{"formula": "C₄H₆N₄O₂", "sg": "Cmcm", "xc": "r2SCAN+rVV10", "hole effective mass along the a axis [m₀]": 1.2, "effective mass of holes in the b direction [m₀]": 1.8, "hole effective mass along the c axis [m₀]": 3.1}
{"formula": "AlGaP₂S₈", "sg": "P222", "xc": "r2SCAN+rVV10", "hole effective mass along the a axis [m₀]": 1.1, "effective mass of holes in the b direction [m₀]": 3.3, "hole effective mass along the c axis [m₀]": 4.4}